Formula & Case & Method & Remark & Thermochemical threshold energy at 0 K [eV] \\
\hline
reaction WCl₅(g) + e⁻ → WCl₄(g) + Cl⁻(g) & - & PBE0-D3(BJ)//ωB97X-D3(BJ) & not checked against measurements & -0.74 \\
gas-phase ion-pair formation e⁻ + SnMe3I → SnMe3⁺ + I⁻ + e⁻ & - & B2GP-PLYP-D3(BJ)//ωB97X-D3(BJ) & not checked against measurements & 6.49 \\
gas-phase dissociative electron attachment e⁻ + ZrCl3(NEt2) → ZrCl3 + NEt2⁻ & - & B2GP-PLYP-D3(BJ)//ωB97X-D3(BJ) & not checked against measurements & 3.38 \\
dissociative electron capture by AlCl(OH)₂ in the gas phase giving AlCl(OH) + OH⁻ & - & ωB97M-V//ωB97X-D3(BJ) & not checked against measurements & 3.80 \\
gas-phase dissociative electron attachment e⁻ + ZnMe(SH) → Zn(SH) + CH3⁻ & - & ωB97M-V//ωB97X-D3(BJ) & not checked against measurements & 3.11 \\
gas-phase CF₃CHF⁺ production via e⁻ + CF₃CHFCF₃ → CF₃CHF⁺ + CF₃ + 2e⁻ & parent molecule: 1,1,1,2,3,3,3-heptafluoropropane & PBE0-D3(BJ)//ωB97X-D3(BJ) & - & 13.42 \\
gas-phase dissociative ionization e⁻ + SiMe3(nBu) → SiMe3 + nBu⁺ (rearranged) + 2 e⁻ & - & ωB97M-V//ωB97X-D3(BJ) & not checked against measurements & 10.84 \\
gas-phase dissociative electron attachment e⁻ + IrMe(CO)2 → Ir(CO)2 + CH3⁻ & - & PBE0-D3(BJ)//ωB97X-D3(BJ) & not checked against measurements & 2.46 \\